First-principles data

tetragonal TaNiO4 (I4_1md), evaluated at temperature T = 300 K by r2SCAN+U => median free path (heat carriers) 44 nm, median speed (heat carriers) 2.7 km/s, median lifetime (heat carriers) 13 ps
loellingite iron diarsenide, evaluated at temperature T = 300 K by DFT-r2SCAN => median free path (heat carriers) 50 nm, median speed (heat carriers) 2.9 km/s, median lifetime (heat carriers) 18 ps
monoclinic ZrBaSi2O7 (P2_1/c), evaluated at temperature T = 300 K by DFT-r2SCAN => median free path (heat carriers) 55 nm, median speed (heat carriers) 2.9 km/s, median lifetime (heat carriers) 16 ps
orthorhombic GaLa3O6 (Cmc2_1), evaluated at temperature T = 600 K by DFT-r2SCAN => median free path (heat carriers) 20 nm, median speed (heat carriers) 2.6 km/s, median lifetime (heat carriers) 5.9 ps
trigonal Ba3Ge6O12N2 (P-3), evaluated at temperature T = 300 K by DFT-r2SCAN => median free path (heat carriers) 12 nm, median speed (heat carriers) 2.2 km/s, median lifetime (heat carriers) 5.7 ps
orthorhombic TiNaCsO3 (Cmcm), evaluated at temperature T = 300 K by DFT-r2SCAN => median free path (heat carriers) 13 nm, median speed (heat carriers) 2.7 km/s, median lifetime (heat carriers) 6.6 ps
tetragonal AlFeCoO4 (P4_122), evaluated at temperature T = 600 K by r2SCAN+U => median free path (heat carriers) 63 nm, median speed (heat carriers) 4.3 km/s, median lifetime (heat carriers) 10 ps
trigonal molybdenum sulfide selenide (MoSeS) (P-3m1), evaluated at temperature T = 600 K by r2SCAN+rVV10 => median free path (heat carriers) 63 nm, median speed (heat carriers) 3.1 km/s, median lifetime (heat carriers) 16 ps
SrRh2(P2O7)2 (P-1), at 600 K by DFT-r2SCAN => median free path (heat carriers) 6.2 nm, median speed (heat carriers) 2.9 km/s, median lifetime (heat carriers) 2.0 ps
orthorhombic GeRuS (Pmn2_1), evaluated at temperature T = 300 K by DFT-r2SCAN => median free path (heat carriers) 71 nm, median speed (heat carriers) 3.2 km/s, median lifetime (heat carriers) 20 ps
monoclinic PaSr2Cs3S6 (C2/m), evaluated at temperature T = 300 K by r2SCAN+rVV10 => median free path (heat carriers) 26 nm, median speed (heat carriers) 1.8 km/s, median lifetime (heat carriers) 15 ps
Ca4BiPO (I4mm), at 300 K by DFT-r2SCAN => median free path (heat carriers) 42 nm, median speed (heat carriers) 2.6 km/s, median lifetime (heat carriers) 16 ps
tetragonal Be4CdTe5 (I-4m2), evaluated at temperature T = 600 K by r2SCAN+rVV10 => median free path (heat carriers) 22 nm, median speed (heat carriers) 1.8 km/s, median lifetime (heat carriers) 13 ps
rhombohedral PtSr3O6 (R-3), evaluated at temperature T = 300 K by DFT-r2SCAN => median free path (heat carriers) 64 nm, median speed (heat carriers) 2.5 km/s, median lifetime (heat carriers) 23 ps
zircon erbium orthovanadate, evaluated at temperature T = 600 K by DFT-r2SCAN => median free path (heat carriers) 14 nm, median speed (heat carriers) 2.9 km/s, median lifetime (heat carriers) 4.5 ps
trigonal IrPdSrO6 (P-31c), evaluated at temperature T = 600 K by DFT-r2SCAN => median free path (heat carriers) 11 nm, median speed (heat carriers) 2.4 km/s, median lifetime (heat carriers) 5.0 ps